dissociation of adsorbed SiHCl3 into SiHCl2* and Cl* on Si-terminated WSi2(112) (tetragonal phase) bearing 4.0 N(CH3)2 per nm², 1.24 nm² cell; rev-vdW-DF2 (remark: this method missed its lab check on clean surfaces' barriers; the barrier may be too low, as DFT didn't follow the whole path); activation barrier from the adsorbed reactant: 1.01 eV; reverse activation barrier from the separately adsorbed products: 1.69 eV; energy of the transition state relative to the gas-phase reactant: 0.64 eV
N2H4* decomposition to NH2NH* + H* over Ir(211) in the presence of coadsorbed ethylcyclopentadienyl (EtCp) at 1.6 nm⁻², 1.82 nm² cell; RPBE//rev-vdW-DF2; activation barrier from the adsorbed reactant: 0.68 eV; reverse activation barrier from the separately adsorbed products: 1.38 eV
splitting of chemisorbed MoOI3 into adsorbed MoOI2 and an iodine adatom on Si-terminated Mo5Si3(110); rev-vdW-DF2 (remark: this method missed its lab check; the barrier may be too low, as DFT didn't follow the whole path); activation barrier from the adsorbed reactant: 0.29 eV
the reaction AlI3* → AlI2* + I* on Al-terminated NiAl(100); rev-vdW-DF2 (remark: this method missed its lab check; it probably has a faster way to split); activation barrier from the adsorbed reactant: 0.11 eV; energy of the transition state relative to the gas-phase reactant: -3.03 eV
the reaction AlI* → Al* + I* on Al/Co-terminated CoAl(110) precovered with 5.5 P per nm², 0.91 nm² cell; RPBE//rev-vdW-DF2 (remark: the program warned about an electronic state); activation barrier from the adsorbed reactant: 1.36 eV
dissociation of adsorbed MoO2Br2 into adsorbed MoOBr2 and O on Mo-covered, Si-terminated tetragonal MoSi2(112) (19.4 Mo nm⁻²), 1.24 nm² cell; rev-vdW-DF2 (remark: this method missed its lab check on clean surfaces' barriers; the surface itself rearranges; an adsorbed state may be short-lived; it may split as it lands; the barrier may be far too high, as the path may not begin at the reactant's lowest pose); activation barrier from the adsorbed reactant: 1.10 eV
surface reaction CH3CH(CH3)O_ads → CH3C(CH3)O_ads + H_ads on Ti5Si3(0001), Si/Ti termination; rev-vdW-DF2 (remark: this method missed its lab check; the program warned about an electronic state; the barrier may be too low, as DFT didn't follow the whole path); activation barrier from the adsorbed reactant: 1.05 eV
the reaction CH3NCH2* → CH3NCH* + H* on Ni(111); optB88-vdW//rev-vdW-DF2 (remark: the same calculation in rev-vdW-DF2 missed its lab check); activation barrier from the adsorbed reactant: 0.33 eV; energy of the transition state relative to the gas-phase reactant: -0.99 eV